vdW-DF3-opt2 gives Rh3IrCr12 (Fm-3, No. 202) (remark: doubtful: it includes the strain energy of another functional's geometry) an energy of mixing ΔE_mix (reference states: Cr3Ir and Cr3Rh, both in space group Pm-3n) of -0.614 meV/atom.

revTPSS predicts that RhIr3Cr12 (Fm-3, No. 202) (remark: doubtful: it includes the strain energy of another functional's geometry) has an energy of mixing ΔE_mix (reference states: Cr3Ir and Cr3Rh, both in space group Pm-3n) of -0.655 meV/atom.